Computed values

formula & space group & method & remark & heat of formation [eV/atom] \\
\hline
orthorhombic Al3AsIn2P4 & Imm2 & r2SCAN & - & -0.58 \\
orthorhombic AlCu3In2Y3 & Amm2 & HSE06 & doubtful: it includes the strain energy of another functional's geometry & -0.51 \\
HAlSeO5 & C2/c & r2SCAN & - & -1.61 \\
rhombohedral Cu2PdSn4 & R-3m & MACE-MPA-0 (machine-learned potential) & - & -0.14 \\
hexagonal AgIn3 & P-6m2 & AM05 & doubtful: it includes the strain energy of another functional's geometry & 0.04 \\
monoclinic Co3Si4 & C2/m & LDA & doubtful: it includes the strain energy of another functional's geometry & -0.48 \\
monoclinic BiCa2O6Sc & P2_1/c & PBEsol & - & -2.53 \\
monoclinic C2Cr3Mo3N10W6 & Cm & PET-OMat-S (machine-learned potential) & - & -0.32 \\
orthorhombic CdO3Sn & Pnma & r2SCAN & - & -1.66 \\
cubic Ga4Hf3Mg4Rh4Zr & P-43m & WC & doubtful: it includes the strain energy of another functional's geometry & -0.54 \\
orthorhombic B4Nb2Sc & Immm & vdW-DF3-opt2 & doubtful: it includes the strain energy of another functional's geometry & -0.85 \\
orthorhombic AsGe2La4Ni4P & Imm2 & SevenNet-0 (machine-learned potential) & - & -0.94 \\